DFT results

formula & space group & system & method & remark & γ$_{surf}$ [J/m^2] \\
\hline
orthorhombic Y$_{3}$ThSbO$_{5}$ & Imm2 & (015) face & DFT-r2SCAN & - & 0.79 \\
monoclinic Ba$_{2}$Mn$_{2}$O$_{5}$ & C2 & (112) face & DFT-r2SCAN & may be polar & 1.00 \\
cubic Sc$_{3}$HfH$_{8}$ & Pm-3m & (111) face & DFT-r2SCAN & - & 1.08 \\
orthorhombic VCr$_{2}$C & Cmcm & (112) face, no spin & DFT-r2SCAN & - & 3.32 \\
Bi3Os3O11 & Pn-3 & (110) surface & DFT-r2SCAN & - & 1.21 \\
orthorhombic antimony mononitride & Pca2$_{1}$ & (010) face & DFT-r2SCAN & - & 0.05 \\
Li4Fe3CoAs4 & P-42m & (001) surface & DFT-r2SCAN & - & 0.36 \\
FeRu2B & P63/mmc & (10-12) surface & DFT-r2SCAN & - & 2.65 \\
BO & Pnnm & (130) surface & r2SCAN+rVV10 & - & 0.29 \\
rhombohedral Pd$_{3}$Sn$_{2}$Se$_{2}$ & R-3m & (0001) face & r2SCAN+rVV10 & - & 0.57 \\
tetragonal Mo$_{2}$CrB$_{2}$ & P4/mbm & (221) face, no spin & DFT-PBEsol & - & 3.63 \\
tetragonal Pb$_{9}$TiO$_{11}$ & P4 & (110) face & r2SCAN+rVV10 & - & 0.65 \\
Ba3CaO4 & Amm2 & (011) surface & DFT-r2SCAN & may be polar & 0.47 \\
α-manganese(IV) oxide & - & (110) face & r2SCAN+U & - & 0.96 \\
monoclinic NaCdInBi$_{2}$ & P2/m & (101) face & r2SCAN+rVV10 & - & 0.40 \\
orthorhombic CdGa$_{2}$Sb$_{2}$Te & Imm2 & (100) face & DFT-r2SCAN & - & 0.45 \\